r2SCAN on HSE06 geometries gives Sr on Hf's site next to Ta on Hf's site in monoclinic HfO2 (space group P21/c) (charge 0, spin 1/2, about C1 symmetry, nucleus: Ta with 7 O at 1.86 to 2.23 Å, part of the defect, 3.87 Å from the atom with the most spin) a local spin population from Voronoi analysis of 0.000 electrons.
r2SCAN on HSE06 geometries predicts that the (Y_La–Y_La) defect complex in A-type La2O3 (charge -1, spin 1/2, about C1 symmetry, nucleus: La with 7 O at 2.36 to 2.89 Å, 3.73 Å from the atom with the most spin) (remark: the defect's images may have set the spin's place) has a local spin population from Voronoi analysis of 0.064 electrons.
r2SCAN on HSE06 geometries predicts that N on O's site next to N on O's site in rutile SnO2 (space group P42/mnm) (charge +2, spin 1, about C1 symmetry, nucleus: Sn with 5 O at 2.00 to 2.06 Å and 1 N at 2.26 Å, 3.17 Å from the atom with the most spin) has a local spin population from Voronoi analysis of 0.028 electrons.
DD-PBE0 on HSE06 geometries gives the (V_Ga–Te_P) defect complex in cubic GaP (charge +1, spin 3/2, about C3v symmetry, nucleus: Ga with 3 P at 2.34 to 2.35 Å and 1 Te at 2.68 Å, 4.58 Å from the atom with the most spin, mean of 3 alike) (remark: the ground state is unsure) a local spin population from Voronoi analysis of 0.029 electrons.
DD-PBE0 on HSE06 geometries predicts that Co_Ge in diamond-cubic Ge (space group Fd-3m, #227) (at the measured lattice, charge -1, spin 1, about C3v symmetry, nucleus: Ge with 4 Ge at 2.44 to 2.46 Å, 3.99 Å from the atom with the most spin, mean of 3 alike) (remark: a mean over unlike nuclei or directions; sensitive to the k-mesh) has a local spin population from Voronoi analysis of -0.004 electrons.
PBEsol on HSE06 geometries gives Ni_Si in 3C-SiC (space group F-43m, #216) (3C polytype, charge 0, spin 1, about Cs symmetry, nucleus: Si with 4 C at 1.88 to 1.90 Å, 3.1 Å from the atom with the most spin, mean of 2 alike) a local spin population from Voronoi analysis of 0.013 electrons.
HSE06 predicts that Se on As's site next to a vacancy of Ga in zinc-blende GaAs (space group F-43m) (charge -1, spin 1/2, about Cs symmetry, nucleus: As with 4 Ga at 2.45 to 2.47 Å, 4.15 Å from the atom with the most spin, mean of 2 alike) (remark: probably depends on the cell's size) has a local spin population from Voronoi analysis of 0.024 electrons, an integrated s spin density inside the atomic PAW sphere of 0.001 electrons and a p-orbital spin population in the atom's PAW sphere of 0.015 electrons.
DD-PBE0 on HSE06 geometries predicts that the (Ta_Hf–Ga_Hf) defect complex in HfZrO4 (space group Pc, #7) (polar orthorhombic phase, Hf and Zr in alternate (001) planes, charge -1, spin 1/2, about C1 symmetry, nucleus: Hf with 7 O at 2.04 to 2.26 Å, 3.77 Å from the atom with the most spin) has a local spin population from Voronoi analysis of 0.005 electrons.
r2SCAN on HSE06 geometries gives Pt on Ge's site in rutile GeO2 (space group P42/mnm) (charge +1, spin 1/2, about D2h symmetry, nucleus: Ge with 6 O at 1.85 to 1.92 Å, 2.94 Å from the atom with the most spin, mean of 2 alike) a local spin population from Voronoi analysis of -0.002 electrons.
r2SCAN on HSE06 geometries predicts that Ga on Zr's site next to Ti on Zr's site in monoclinic ZrO2 (space group P21/c) (charge 0, spin 1/2, about C1 symmetry, nucleus: Ti with 7 O at 1.85 to 2.48 Å, part of the defect, 1.96 Å from the atom with the most spin) (remark: a lower, rearranged state exists) has a local spin population from Voronoi analysis of -0.035 electrons.
DD-PBE0 on HSE06 geometries predicts that B on Si's site next to interstitial F in zinc-blende SiGe (space group F-43m) (an ordered alloy, charge -1, spin 1/2, about C3v symmetry, nucleus: Si with 4 Ge at 2.40 to 2.41 Å, 5.97 Å from the atom with the most spin, mean of 6 alike) (remark: this charge is never the stable one; probably depends on the cell's size) has a local spin population from Voronoi analysis of 0.008 electrons.
DD-PBE0 on HSE06 geometries gives Pd_Si in β-Si3N4 (charge -1, spin 3/2, about Cs symmetry, nucleus: Pd with 4 N at 1.95 to 2.03 Å, part of the defect and with the most spin) (remark: the ground state is unsure) a local spin population from Voronoi analysis of 1.554 electrons.